DFT results

Formula; Symmetry; Theory; N(EF) including spin-orbit coupling [per eV per atom]
Hf2Ni3PdAl2; P3m1; r2SCAN; 0.61